Simulation summary

Within HSE12s, Ge substituting for Ga in a sheet of GaAlSe3 (1 in 6) (remark: doubtful) is found to have an ionization energy of 5.62 eV.